Computed values

orthorhombic chromium diarsenide in Pnnm was studied in OFR2 (remark: not the ground state; doubtful), where its energy relative to the C2/m structure equals -76.75 meV/atom.

Within DFT-PBEsol, wurtzite indium monoantimonide is found to have an energy relative to the C2/m structure of -136.9 meV/atom.

tetragonal CaCu₂Sn₂ in I4/mmm was studied in DFT (LDA) (remark: doubtful: it includes the strain energy of another functional's geometry), where its energy relative to the C2/m structure equals 50.81 meV/atom.

Within PET-OMat-S+D3(BJ) (machine-learned potential), CdI2-type silicon(IV) sulfide is found to have an energy relative to the C2/m structure of -125.1 meV/atom.

Within WC, tetragonal sodium metathioantimonite in P4/mmm is found to have an energy relative to the C2/m structure of 88.70 meV/atom.

hexagonal AsS₂ in P6₃/mmc was studied in HSE12s (remark: doubtful: it includes the strain energy of another functional's geometry), where its energy relative to the C2/m structure equals 515.4 meV/atom.

Within DFT (r2SCAN), tetragonal Zr₂PdSi₂ in P4/mbm is found to have an energy relative to the C2/m structure of 27.95 meV/atom.

Within AM05, hexagonal YZnIn in P6̄2m (remark: doubtful: it includes the strain energy of another functional's geometry) is found to have an energy relative to the C2/m structure of 40.39 meV/atom.

Within DFT (LDA), orthorhombic Ti₅Ir in Cmmm (remark: doubtful: it includes the strain energy of another functional's geometry) is found to have an energy relative to the C2/m structure of -6.60 meV/atom.

Within MS2, CoCl3 in P-31m (remark: doubtful: it includes the strain energy of another functional's geometry) is found to have an energy relative to the C2/m structure of 1.76 meV/atom.

SbSe2 in P63/mmc was studied in PET-MAD-S 1.6 (machine-learned potential) (remark: doubtful: it includes the strain energy of another functional's geometry), where its energy relative to the C2/m structure equals 263.9 meV/atom.

hexagonal cobalt monogermanide in P6₃/mmc (P63/mmc before relaxation) was studied in HSE12s (remark: doubtful: it includes the strain energy of another functional's geometry), where its energy relative to the C2/m structure equals 59.29 meV/atom.